Calculated properties

r2SCAN+rVV10//rev-vdW-DF2 predicts that the surface reaction O2(ad) → 2 O(ad) on Ir(111) with coadsorbed cyclopentadienyl at 1.9 nm⁻² (A = 1.61 nm²) (remark: the same calculation in rev-vdW-DF2 missed its lab check on clean surfaces' barriers; the layer has a lower arrangement that the search missed; the clean surface's cell may differ in width) has a ΔE_TS relative to the clean surface (gas-phase reference for both) of -0.17 eV.